Ir4Au2B3 (space group Amm2)
functional: DFT-r2SCAN
mean interband ε2 from 800 to 2500 nm: 33

RhPd2Pt (space group P4/mmm)
functional: DFT-r2SCAN
mean interband ε2 from 800 to 2500 nm: 69

Sc2Ga (space group P6_3/mmc)
functional: DFT-r2SCAN
mean interband ε2 from 800 to 2500 nm: 23

Sc2FeCuC (space group P4/mmm)
functional: DFT-r2SCAN
mean interband ε2 from 800 to 2500 nm: 25

La8Ir3PTe4 (space group R-3m)
functional: r2SCAN+rVV10
mean interband ε2 from 800 to 2500 nm: 7.2

Au6ZnAl (space group P-6m2)
functional: DFT-r2SCAN
mean interband ε2 from 800 to 2500 nm: 33

MgPd3B (space group Cc)
functional: DFT-r2SCAN
mean interband ε2 from 800 to 2500 nm: 36

Ta2NbAu2 (space group I4/mmm)
functional: DFT-r2SCAN
mean interband ε2 from 800 to 2500 nm: 30

Ba2PtAuAs2 (space group P-6m2)
functional: r2SCAN+rVV10
mean interband ε2 from 800 to 2500 nm: 13

Zr2Ti3Ru (space group R-3m)
functional: DFT-r2SCAN
mean interband ε2 from 800 to 2500 nm: 51

Y2MgC (space group P6_3/mmc)
functional: DFT-r2SCAN
mean interband ε2 from 800 to 2500 nm: 35

Hf4NbC5 (space group R-3m)
functional: DFT-r2SCAN
mean interband ε2 from 800 to 2500 nm: 19

SrMgAu2Si2 (space group P-3m1)
functional: DFT-r2SCAN
mean interband ε2 from 800 to 2500 nm: 22

BaPtBiAs (space group Cmcm)
functional: r2SCAN+rVV10
mean interband ε2 from 800 to 2500 nm: 28

Co3RuSb8 (space group P2/m)
functional: DFT-r2SCAN
mean interband ε2 from 800 to 2500 nm: 9.4

Y2ScIn (space group P4/mmm)
functional: DFT-r2SCAN
mean interband ε2 from 800 to 2500 nm: 35

Y5NiZn4 (space group P4/mmm)
functional: DFT-r2SCAN
mean interband ε2 from 800 to 2500 nm: 24

IrGa2Al6 (space group P-62m)
functional: DFT-r2SCAN
mean interband ε2 from 800 to 2500 nm: 31

BaNb7O9 (space group P4/mmm)
functional: DFT-r2SCAN
mean interband ε2 from 800 to 2500 nm: 18

TbCuAs2 (space group P4/nmm)
functional: DFT-r2SCAN
mean interband ε2 from 800 to 2500 nm: 15

Mg2ZrPt9 (space group P4/mmm)
functional: DFT-r2SCAN
mean interband ε2 from 800 to 2500 nm: 31

Nb3V2Si3 (space group P6_3/mcm)
functional: DFT-r2SCAN
mean interband ε2 from 800 to 2500 nm: 46

Ba2AgGaN (space group P2_1/m)
functional: r2SCAN+rVV10
mean interband ε2 from 800 to 2500 nm: 16

Ta2RhCu (space group P4mm)
functional: DFT-r2SCAN
mean interband ε2 from 800 to 2500 nm: 39